First-principles data

At the HSE06 ΔSCF on r2SCAN geometries level, Cl on C's site next to P on Si's site in 4H-SiC (space group P63mc) (4H polytype, charge 0, on the C site with 4 Si at 1.88 to 1.90 Å and the Si site with 4 C at 1.89 to 1.90 Å, atom: Si with 3 C at 1.85 Å and 3 Si at 2.48 to 2.50 Å, 2.6 Å from the defect) (remark: such values missed their lab check; the frozen core may make Si's shifts 10 to 20% too large) shows a silicon 2p core-electron binding energy minus its value at the same site in the defect-free lattice of -1.20 eV and a Si 2p BE shift referenced to the mean over Si sites in the pristine host of -1.22 eV.
At the PBEsol ΔSCF on HSE06 geometries level, a Si atom (bonded to 4 N at 1.68 to 1.79 Å; 2.3 Å from the defect's centre; 1.0 Å into the amorphous Si3N4 from the interface) at interstitial H (charge +1; 0.4 Å into the Si from the interface) in a stack of (001)Si/Si3N4 structure (remark: atoms' shifts narrowly missed their lab check; one small model of the interface; the frozen core made Si's shifts 12% too large in test molecules) shows a ΔE_B(Si 2p) relative to the same atom in the defect-free system of 0.72 eV, an initial-state contribution to the Si 2p core-level shift relative to the same atom without the defect of 0.71 eV and a final-state component of the Si 2p CLS vs. the same atom in the defect-free cell of 0.01 eV.
According to r2SCAN ΔSCF on HSE06 geometries, a Si atom (bonded to 3 Si at 2.32 to 2.36 Å and 1 Ge at 2.39 Å; 3.9 Å from the defect's centre; 6.3 Å into the Si0.75Ge0.25 from the interface) at a Ge vacancy (charge -1; spin moment 1 μB; 6.3 Å into the Si0.75Ge0.25 from the interface) in a stack of SiO2 on strained Si0.75Ge0.25(001) lattice-matched in plane to Si (remark: atoms' shifts narrowly missed their lab check; one small model of the interface; the alloy is an ordered stand-in; the mean of any spin-split line; the frozen core made Si's shifts 12% too large in test molecules) has a ΔBE(Si 2p) vs. the interior average of defect-free Si0.75Ge0.25 of -0.59 eV.
At the HSE06 ΔSCF level, a Si atom (bonded to 3 N at 1.73 to 1.78 Å and 1 Si at 2.44 Å; 1.4 Å from the defect's centre; 4.8 Å into the amorphous Si3N4 from the interface at the N face (000-1) of Al0.25Ga0.75N) at an N vacancy (charge +1; 5.3 Å into the amorphous Si3N4 from the interface at the N face (000-1) of Al0.25Ga0.75N) in a stack of Al0.25Ga0.75N with Si3N4 films on its polar faces (remark: atoms' shifts narrowly missed their lab check; one small model of the interface; includes a wider rearrangement of the stack; the frozen core made Si's shifts 12% too large in test molecules) shows a ΔE_B(Si 2p) relative to the same atom in the defect-free system of -0.34 eV.